the Al-terminated θ-CuAl2(110) / 7 atomic planes of N-terminated rock-salt TaN(111) / Al-terminated θ-CuAl2(110) junction, listed from the bottom up, matched at 3:7:3 surface cells, strained by up to 2.1%, each crystal's close-packed rows turned from the last one's by 17° then 17° by r2SCAN (remark: an idealized interface; a layer is distorted or partly rebuilt) => nearest-neighbour N–Cu spacing (minimum) between the TaN and the overlying CuAl₂ 3.08 Å, nearest-neighbour Ta–Cu spacing (minimum) between the TaN and the overlying CuAl₂ 2.51 Å